Calculated properties

Formula & Symmetry & Method & Result \\
\hline
Ge2IrRuY2 & No. 26 & DFT-r2SCAN & G-modulus 62.1 GPa; modulus of elasticity in tension 162 GPa; ν 0.30; density 9.14 g cm⁻³; hydrostatic bulk modulus 137 GPa; universal elastic anisotropy (AU) 0.62 \\
BiCdS2Br & C2/m & DFT-r2SCAN & stiffness coefficient c44 18.8 GPa; stiffness coefficient c55 21.6 GPa; stiffness coefficient c66 26.1 GPa; stiffness coefficient c15 4.0 GPa; stiffness coefficient c25 4.4 GPa; stiffness coefficient c35 -1.5 GPa \\
As2BaFeRh & No. 119 & DFT-r2SCAN & Bader volume averaged over Ba sites 26.5 Å³; Bader volume averaged over Fe sites 12.9 Å³; Bader volume averaged over Rh sites 19.5 Å³; Bader volume averaged over As sites 24.1 Å³ \\
NaO12P4Tb & No. 14 & DFT-r2SCAN & ΔEf -2.66 eV per atom \\
CrSb2Sc6 & No. 189 & DFT-r2SCAN & bulk elastic modulus 69 GPa \\
Ag5Mg6Ni & No. 71 & DFT-r2SCAN & stiffness coefficient c11 134 GPa; stiffness coefficient c12 63.7 GPa; stiffness coefficient c13 24.7 GPa; stiffness coefficient c22 92.3 GPa; stiffness coefficient c23 65.5 GPa; stiffness coefficient c33 131 GPa \\
Li2O4Pd3 & No. 71 & DFT-r2SCAN & a-axis hole mass mh,a 0.27 m0; hole eff. mass (b direction) 2.5 m0; hole effective mass along the c axis 9.4 m0 \\
C4H10N4O2 & No. 2 & r2SCAN+rVV10 & per-atom electron population of the occupied C(2p) states 2.3; occupied C 2p band centre relative to the VBM -5.57 eV; per-atom electron population of the occupied H(1s) states 0.6; occupied H 1s band centre relative to the VBM -6.67 eV; per-atom electron population of the occupied O(2p) states 4.8; occupied O 2p band centre relative to the VBM -2.88 eV \\
BaO8V2Zn2 & No. 148 & DFT-r2SCAN & main component Vzz of the EFG tensor at Ba 1.91 ×10²¹ V/m²; Ba quadrupolar asymmetry parameter ηQ 0.00; abs(CQ) for Ba 10.9 MHz; highest Ba NQR frequency 5.44 MHz; main component Vzz of the EFG tensor at Zn -0.38 ×10²¹ V/m²; Zn quadrupolar asymmetry parameter ηQ 0.00 \\
Ag3AlLa3 & No. 12 & DFT-r2SCAN & ⟨q_Bader⟩(La) 1.28 e; ⟨q_Bader⟩(Ag) -1.35 e; ⟨q_Bader⟩(Al) 0.23 e \\
Cr3Sc2Si4 & No. 92 & DFT-r2SCAN & Bader volume averaged over Sc sites 10.5 Å³; Bader volume averaged over Cr sites 11.8 Å³; Bader volume averaged over Si sites 18.5 Å³ \\
CaPt2Al2 & P4/nmm & DFT-r2SCAN & DOS at the Fermi level 0.48 per eV per atom \\
AlCuS4Zr & No. 74 & DFT-r2SCAN & a-axis hole mass mh,a 0.56 m0; hole effective mass along the c axis 0.72 m0; hole eff. mass (b direction) 0.89 m0 \\
AsIrLa4Se2 & No. 10 & r2SCAN+rVV10 & bulk elastic modulus 69 GPa \\
Pd2RhSe2 & No. 72 & DFT-r2SCAN & ρλ figure of merit along the worst transport axis 24.7 ×10⁻¹⁶ Ω m² \\
ZrRhSi & Pnma & DFT-r2SCAN & reflectance at 450 nm 47 %; reflectance at 550 nm 49 %; reflectance at 633 nm 53 %; reflectance at 650 nm 53 % \\
Au3LaSr2 & No. 65 & DFT-r2SCAN & reflectance dip wavelength 440 nm; R_min at the reflectivity dip 16 % \\
Cu5PdS4 & Pmmn & DFT-HSE06 & calculated VBM–CBM gap 0.00 eV \\
Ag2CuGeTe4 & No. 82 & r2SCAN+rVV10 & shortest Cu–Te distance 2.53 Å; shortest Ge–Te distance 2.62 Å; shortest Ag–Te distance 2.73 Å \\
elpasolite F6FeNaRb2 & - & r2SCAN+U & separation of the two highest valence bands in the VBM spin channel 0.00 eV \\
AgCa & No. 63 & DFT-r2SCAN & Bader volume averaged over Ca sites 16.3 Å³; Bader volume averaged over Ag sites 37.3 Å³ \\
Ge2IrSm & No. 71 & DFT-r2SCAN & per-atom electron population of the occupied Sm(5d) states 2.2; barycentre of the filled part of the Sm 5d band referenced to the Fermi energy -2.78 eV; per-atom electron population of the occupied Ir(5d) states 8.1; barycentre of the filled part of the Ir 5d band referenced to the Fermi energy -3.02 eV; per-atom electron population of the occupied Ge(4s) states 1.4; barycentre of the filled part of the Ge 4s band referenced to the Fermi energy -8.91 eV \\
In5S8 & No. 216 & DFT-HSE06 & calculated single-spin-channel band gap 1.80 eV \\
BaO12Rh4Sb2 & No. 87 & DFT-r2SCAN & E_hull 0.0 meV/atom; E_coh 4.78 eV per atom; density 6.78 g cm⁻³; ΔHf (incl. SOC) -1.465 eV per atom \\